Computed values

InGa4Al3N8 (space group Cm), Mg substituting for Al (site 3 of 3), 1 in 9 by r2SCAN (remark: doubtful: the moment doesn't fit the electron count, so bands are partly filled on this k-mesh) → net spin moment of the cell 0.741 μB, largest spin moment on one atom 0.091 μB
KTeOF$_{3}$ (space group P2$_{1}$), $\mathrm{Bi_{Te}}$, 1 in 4 by rev-vdW-DF2 → net spin moment of the cell 1.001 μB, largest spin moment on one atom 0.712 μB
ordered Cd$_{0.75}$Zn$_{0.25}$S (space group Cc), neutral $\mathrm{Va_{Zn}}$, 32-atom cell by r2SCAN (remark: doubtful: the moment doesn't fit the electron count, so bands are partly filled on this k-mesh) → net spin moment of the cell 1.769 μB, largest spin moment on one atom 0.273 μB
γ-gallium selenide (space group R3m), $\mathrm{Fe_{Se}}$ (site 2 of 2), 1 in 14 by r2SCAN+rVV10 → net spin moment of the cell 2 μB, largest spin moment on one atom 2.658 μB
MgB$_{2}$C$_{2}$ (space group Pnnm), neutral $\mathrm{C_{i}}$, 60-atom cell by r2SCAN → net spin moment of the cell 2 μB, largest spin moment on one atom 0.239 μB
CrNi8 (space group I4/mmm), Zn substituting for Ni (next to 1 Cr and 11 Ni), 1 in 24 by PBEsol (remark: doubtful) → net spin moment of the cell 0.974 μB
La2GeS5 (space group Pbam), neutral Ge vacancy, 32-atom cell by r2SCAN → net spin moment of the cell 0.000 μB, largest spin moment on one atom 0.000 μB
CsCaHF$_{2}$ (space group P4/mmm), $\mathrm{Ba_{Cs}}$, 1 in 8 by r2SCAN (remark: doubtful) → net spin moment of the cell 0.406 μB, largest spin moment on one atom 0.042 μB